First-principles data

Q: What does PBEsol+DMFT give for Mn(Cu) in Cu2MgBa2 (#127) (25% Mn)?
A: The largest paramagnetic-state d-shell local moment at long times is 3.785 Bohr magnetons and the largest unscreened (instantaneous) d-shell local moment is 3.828 Bohr magnetons.

Task: estimate the PBEsol+DMFT result for Ru2Ir3Zn (P4/mmm).
Answer: largest paramagnetic-state d-shell local moment at long times 0.105 Bohr magnetons and largest unscreened (instantaneous) d-shell local moment 1.571 Bohr magnetons

Task: estimate the PBEsol+DMFT result for V(F)⁰ (site 1 of 3) in MnScF5 (#15) (28-atom cell).
Answer: largest paramagnetic-state d-shell local moment at long times 4.916 Bohr magnetons and largest unscreened (instantaneous) d-shell local moment 4.925 Bohr magnetons

Q: What does PBEsol+DMFT give for a two-dimensional structure of VSe2 (#194) (1 layer)?
A: The largest paramagnetic-state d-shell local moment at long times is 0.628 Bohr magnetons, the largest unscreened (instantaneous) d-shell local moment is 1.925 Bohr magnetons and the quasiparticle mass renormalization is 1.646.

Q: What does PBEsol+DMFT give for a two-dimensional structure of Sn2VSe6 (#12) (1 layer)?
A: The largest paramagnetic-state d-shell local moment at long times is 1.274 Bohr magnetons, the largest unscreened (instantaneous) d-shell local moment is 2.034 Bohr magnetons and the quasiparticle mass renormalization is 2.114.

Q: What does PBEsol+DMFT give for CrMoW2C3N (#1)?
A: The largest paramagnetic-state d-shell local moment at long times is 0.119 Bohr magnetons, the largest unscreened (instantaneous) d-shell local moment is 1.881 Bohr magnetons and the quasiparticle mass renormalization is 1.089.

Q: What does PBEsol+DMFT give for the (010) surface of CoCaTeO5 (#15) (9.2 Å film)?
A: The largest paramagnetic-state d-shell local moment at long times is 2.886 Bohr magnetons and the largest unscreened (instantaneous) d-shell local moment is 2.921 Bohr magnetons.

Task: estimate the PBEsol+DMFT result for Al4RhRu (#65).
Answer: largest paramagnetic-state d-shell local moment at long times 0.228 Bohr magnetons, largest unscreened (instantaneous) d-shell local moment 1.403 Bohr magnetons and quasiparticle mass renormalization 1.245